Computed values

[HISS] CaAuInGa (C2/m, monoclinic), (100) surface plane, 15.6 Å film: electronic density of states near the Fermi level (within about 0.2 eV) = 0.270 states/eV per atom
[MACE-MPA-0 (machine-learned potential)] Ti6MoWSi8 (Cmmm, orthorhombic): polycrystalline shear modulus in the Voigt-Reuss-Hill approximation = 60.19 GPa, aggregate Young's modulus Y (VRH) = 161.5 GPa, frequency of the highest optical mode at Γ in the computed cell = 376.9 1/cm, energy relative to the composition-weighted average of Ti3MoSi4 and Ti3WSi4 in their Pmmm forms = -1.589 meV per atom, ν_H = 0.342, polycrystalline P-wave velocity = 6.654 km/s
[PBEsol] Mg4GaSn (P4/mmm, tetragonal), (101) surface plane, 11.4 Å film: electron work function = 3.7 eV
[r2SCAN+SOC] Pd3Sn (I4/mmm): computed energy gap = 0.0 eV
[r2SCAN] Pb2GeBr6 (P-31m, trigonal), antimony at the lead position (SbPb), 1 in 6 (remark: doubtful: the cell's symmetry or starting geometry may have kept it from a lower structure): total spin moment m_s of the cell = 1 μ_B, max. atomic spin moment m_s = 0.438 μ_B
[r2SCAN] La4InGa3 (R-3m, rhombohedral), (11-20) surface plane, 10.6 Å film (remark: doubtful: the cells may differ in a second way, such as a distortion that only some of them made, so their differences needn't come from the stated change): E_surf = 0.9 J m⁻²
[PBEsol] NiIn2 (Fddd, orthorhombic): enthalpy of formation = -0.2 eV per atom
[optB86b-vdW] CoWP2 (P63/mmc, hexagonal), (11-20) surface plane, 8.2 Å film: electron work function = 5.1 eV
[vdW-DF] PtAu2Zn (I-4m2, tetragonal): electronic density of states near the Fermi level (within about 0.4 eV) = 0.252 states/eV per atom
[PBEsol] Zr2B (R-3m, rhombohedral), sulfur at the boron position (SB), 1 in 8: ΔE_sub = 1.8 eV
[MACE-MPA-0 (machine-learned potential)] PtAl3 (Pnma, orthorhombic), (100) surface plane, 3.4 Å film: E_surf = 1.1 J m⁻²
[LDA] Sc5CuZn4 (P4/mmm, tetragonal), (101) surface plane, 9.6 Å film: electronic density of states near the Fermi level (within about 0.2 eV) = 1.083 states/eV per atom
[PBEsol] W2MoVO8 (Cmmm, orthorhombic), (010) surface plane, 10.2 Å film (remark: doubtful): magnetization M = 0.0 μB per atom
[HSE06] minium (lead(II,IV) oxide), iridium at the lead position (IrPb) (6-fold site), 1 in 12: ΔE_sub = 0.2 eV
[r2SCAN] NiAu4Ag (P4/mmm), (101) surface, 11.1 Å film: average nearest-neighbour interatomic distance = 2.707 Å, slab thickness between the outermost nuclei = 10.33 Å, minimum nearest-neighbour distance = 2.564 Å
[PBEsol] Li2TlAsI6, (11-20) film, about 11 Å thick (on the ordered crystal's own axes), with Br for the outermost I (remark: doubtful: a label or description may not fit the structure that was computed): electron affinity (EA) = 4.4 eV
[rev-vdW-DF2] In3Ga4Sb7 (P1, triclinic), neutral vacant gallium site (VGa) (site 1 of 4), 28-atom cell, from the pure elements (remark: doubtful: it includes the strain energy of another functional's geometry): ΔE_f = 1.6 eV
[LDA] AgCrTe2 (R-3m, rhombohedral), (11-20) surface plane, 5.9 Å film: electron work function = 5.1 eV
[PET-OMat-S (machine-learned potential)] IrPt3Ni3 (R-3, rhombohedral) (remark: without LO-TO splitting): highest Γ-point phonon frequency = 237 1/cm
[SOGGA] Ti2TaNbRu2Al10 (I4/mmm, tetragonal): atomic volume = 15 A^3/atom
[OFR2] LaYAl2 (Fm-3m, cubic): electronic density of states near the Fermi level (within about 0.4 eV) = 0.450 states/eV per atom
[r2SCAN] Ag3SiTe4 (I-42m): a-axis lattice constant = 6.255 Å, cell length c = 12.49 Å, ρ = 5.860 g/cc, average nearest-neighbour interatomic distance = 2.624 Å, minimum nearest-neighbour distance = 2.538 Å
[HISS] Rh5Ge2Si (Pbam, orthorhombic), (100) surface plane, 8.1 Å film (remark: doubtful: it includes the strain energy of another functional's geometry): E_surf = 1.9 J m⁻²
[r2SCAN] LaYAgZn (F-43m), (110) surface, 10.3 Å film: E_surf = 0.9 J m⁻²
[DD-RSH-CAM] RbH2OF (Pnma, orthorhombic), selenium at the fluorine position (SeF), 1 in 8: computed ε(lowest unoccupied) − ε(highest occupied) = 4.982 eV, total spin moment m_s of the cell = 1 μ_B, max. atomic spin moment m_s = 0.552 μ_B
[PBEsol] thortveitite (scandium disilicate) (C2/m, monoclinic), palladium at the scandium position (PdSc), 1 in 8: total spin moment m_s of the cell = 1 μ_B, max. atomic spin moment m_s = 0.574 μ_B
[HISS] Cd4HgSeTe4 (Cm, monoclinic): computed direct band gap = 1.329 eV
[r2SCAN] Fe2NiB2 (P4/mbm, tetragonal), lithium at the nickel position (LiNi), 1 in 8: electronic density of states near the Fermi level (within about 0.4 eV) = 0.523 states/eV per atom, electron spin polarization in an energy window around E_F = -31.46 %, total spin moment m_s of the cell = 35.68 μ_B, max. atomic spin moment m_s = 2.187 μ_B
[r2SCAN] W6Mo (Fmmm), (001) surface, 15.6 Å film: electron work function = 4.9 eV
[HSE06] Y2SiSe (R-3m, rhombohedral), (11-20) surface plane, 6.1 Å film (remark: doubtful: it includes the strain energy of another functional's geometry): E_surf = 1.4 J m⁻²
[r2SCAN] BaAu2InSn (P4/nmm, tetragonal), (110) surface plane, 9.8 Å film: electron work function = 3.7 eV
[HSE06] Sc2GaAl3N6 (P4mm, tetragonal), lead at the aluminum position (PbAl) (site 3 of 3), 1 in 12: computed ε(lowest unoccupied) − ε(highest occupied) = 0.000 eV